Simulation summary

| Crystal | Case | Method | Remark | Spin-up specific resistance [fΩ m²] | Spin-down channel area-specific resistance [fΩ m²] |
|---|---|---|---|---|---|
| manganese as an impurity at the Σ = 11 (332) symmetrical tilt boundary about [1-10] in b.c.c. molybdenum | substituting for Mo, 4.3 solute atoms per nm² | r2SCAN + Landauer transport | this method missed its lab check on pure metals' clean boundaries; what a magnetic solute adds depends strongly on the functional; the functionals differ on the solute's moment; may not be converged | 1.73 | 1.64 |